| Compound | System | Theory | Remark | C_Q (e²qQ/h) of ¹⁷O [MHz] | Electric field gradient asymmetry parameter |
|---|---|---|---|---|---|
| a-InGaZnO (In:Ga:Zn = 5:1:6) | O atom (bonded to 1 In and 3 Zn at 1.89 to 2.16 Å), defect-free, quenched sample 7 | DFT-r2SCAN | such values missed their lab check; a learned potential made the glass | -2.76 | 0.12 |